Calculated properties

ZnGeS2 in R-3m was studied in LDA (remark: doubtful: it includes the strain energy of another functional's geometry), where its formation energy equals -0.47 eV/atom. Within r²SCAN, EuNaInHg in P4/nmm is found to have a formation energy of -0.41 eV/atom. Within PBE, Zr4CoP in P4/mcc is found to have a formation energy of -0.64 eV/atom. Within r²SCAN, Bi2InGaO6 in P-6m2 (remark: doubtful: it includes the strain energy of another functional's geometry) is found to have a formation energy of -1.48 eV/atom. Within PBEsol, Ba2PbSnO6 in P4/mmm is found to have a formation energy of -2.02 eV/atom. B1 carborundum was studied in RPBE (remark: doubtful: it includes the strain energy of another functional's geometry), where its formation energy equals 0.53 eV/atom. In experiments on SiC (phase not stated), the formation enthalpy is -65.3 kJ/mol (298 K). Within PBE, ScBa2NbO6 in Amm2 is found to have a formation energy of -3.08 eV/atom. Within SevenNet-l3i5 (machine-learned potential), ScBN2 in C2/m (remark: doubtful: it includes the strain energy of another functional's geometry) is found to have a formation energy of -1.14 eV/atom. ScPb2NbO6 in Pmm2 was studied in PBE, where its formation energy equals -2.28 eV/atom. Within r²SCAN, TaWS₃Te in P3m1 (remark: doubtful: it includes the strain energy of another functional's geometry) is found to have a formation energy of -0.79 eV/atom. Within MACE-MPA-0 (machine-learned potential), LuAl₃O₆ in R3 is found to have a formation energy of -3.26 eV/atom. Within optB88-vdW, ZrVSi2 in Pmmm is found to have a formation energy of -0.28 eV/atom. ordered Al₀.₅Ga₁.₅O₃ in Cm was studied in PBE, where its formation energy equals -2.10 eV/atom. Within PBE, NbCu in R-3m is found to have a formation energy of 0.24 eV/atom. Within MACE-MPA-0 (machine-learned potential), BiSb₇ in R3m is found to have a formation energy of 0.00 eV/atom. PbGe₂C in P3m1 was studied in rev-vdW-DF2, where its formation energy equals 0.52 eV/atom. ZrVRe in Imma was studied in r²SCAN (remark: doubtful: it includes the strain energy of another functional's geometry), where its formation energy equals -0.42 eV/atom. NiSi2 in Fm-3m was studied in optB86b-vdW, where its formation energy equals -0.34 eV/atom. Experimentally, it has a formation enthalpy of -86.5 kJ/mol (298 K). spinel LiV₂O₄ (initial structure: Imma) was studied in r²SCAN (remark: doubtful: it includes the strain energy of another functional's geometry), where its formation energy equals -2.63 eV/atom. Within PBEsol, molybdenum diarsenide in Pa-3 is found to have a formation energy of 0.38 eV/atom. ordered Na₀.₅Li₀.₅S in P6₃/mmc was studied in LDA, where its formation energy equals -1.09 eV/atom. Within PBE+D3(BJ), TaSnS₄ in P-3m1 is found to have a formation energy of -0.79 eV/atom. scheelite zirconium orthogermanate was studied in WC (remark: doubtful: it includes the strain energy of another functional's geometry), where its formation energy equals -2.76 eV/atom. Within MACE-MPA-0 (machine-learned potential), AlMo in Cmmm is found to have a formation energy of -0.12 eV/atom. Sr3NAs in Pnma was studied in PET-OMat-S (machine-learned potential), where its formation energy equals -0.92 eV/atom. Pb₂Sb₂O₅ in P-3m1 was studied in PBEsol (remark: doubtful: it includes the strain energy of another functional's geometry), where its formation energy equals -0.90 eV/atom. Within PBE, Cd2Sn4S3Se3 in P2/m (remark: doubtful: it includes the strain energy of another functional's geometry) is found to have a formation energy of -0.40 eV/atom. Within PBE, Sn2SSeTe2 in P3m1 (remark: doubtful: it includes the strain energy of another functional's geometry) is found to have a formation energy of -0.15 eV/atom. Within LAK, Ti₃C₂Al in P6₃/mmc (remark: doubtful: it includes the strain energy of another functional's geometry) is found to have a formation energy of -0.84 eV/atom. Within PBE+D3(BJ), MoNbS₂Se₂ in P-6m2 is found to have a formation energy of -0.89 eV/atom. Sn2OF5 in C2/m was studied in PBEsol, where its formation energy equals -2.31 eV/atom. AgCu2Ti in F-43m was studied in PBE, where its formation energy equals 0.06 eV/atom.